Simulation summary

crystal; symmetry; system; method; result
SbSiV; P4/nmm; (100) face, 7.0 Å slab; r2SCAN; "D(E) averaged from about 0.2 eV below to about 0.2 eV above EF 0.332 states/eV per atom; spin polarization around the Fermi energy -56.48 %; largest local spin magnetic moment μ_spin 1.784 Bohr magnetons"
As2BaHf; P6_3/mmc; neutral vacancy on the Ba sublattice, 32-atom supercell, referenced to the pure elements; PBEsol; formation energy E_f 3.5 eV